Simulation summary

At the r2SCAN on HSE06 geometries level, the complex formed by a vacant oxygen site and a niobium atom occupying a hafnium lattice site in monoclinic HfO2 [P21/c, no. 14] (charge -1, spin 1, on the O site with 4 Hf at a mean 2.20 Å, about C1 symmetry, nucleus: Hf with 6 O at 2.07 to 2.20 Å, 3.27 Å from the atom with the most spin) shows a net spin on the atom (in its Voronoi cell) of 0.047 electrons. According to DD-PBE0 on HSE06 geometries, a beryllium atom occupying a carbon lattice site in 4H-SiC (4H polytype, charge +1, spin 3/2, on the quasi-cubic site of C, about C3v symmetry, nucleus: Si with 3 C at 1.87 Å and 1 Be at 2.10 Å, 2.1 Å from the atom with the most spin, mean of 3 alike) (remark: this charge is never the stable one) has a net spin on the atom (in its Voronoi cell) of 0.211 electrons.